Computed values

With rigid-ion Morse (force field), we obtain for the (010) surface plane of monoclinic ZrO2 [#14] (7.8-Å-thick slab) a γ_surf of 3.82 J/m^2. Experimentally, ZrO2 (monoclinic, P21/c) has a mean surface energy of 3.4 J/m² (surface enthalpy, anhydrous surface, averaged over facets, calorimetry on nanoparticles). Calculations on the (10-10) surface of wurtzite ZnSe [P63mc] (6.9 Å film) with MACE-MPA-0 (machine-learned potential) yield a γ_surf of 0.28 J/m^2. Measurements on ZnSe (F-43m) find a surface energy of 0.6 J/m² ((110) face, fracture energy, fracture experiments). With PET-MAD-S 1.6 (machine-learned potential), we obtain for the (110) surface plane of CdTe (9.2-Å-thick slab) a γ_surf of 0.28 J/m^2. With LDA, we obtain for the (100) surface plane of Ni2GeSi [#4] (9.1-Å-thick slab) a γ_surf of 0.81 J/m^2. Calculations on the (11-20) surface plane of Li3As [#191] (6.8-Å-thick slab) with PET-OMAD-S+D3(BJ) (machine-learned potential) yield a γ_surf of 0.81 J/m^2. Calculations on the (100) surface plane of Nb2V2CN3 [#44] (4.3-Å-thick slab) with r²SCAN (remark: doubtful: the cell isn't fully relaxed) yield a γ_surf of 3.09 J/m^2. Calculations on the (11-20) surface of CdHgAsI [R3m] (4.4 Å film) with LDA yield a γ_surf of 0.19 J/m^2. With PBEsol, we obtain for the (010) surface of MnCoP [Pnma] (6.8 Å film) a γ_surf of 2.55 J/m^2.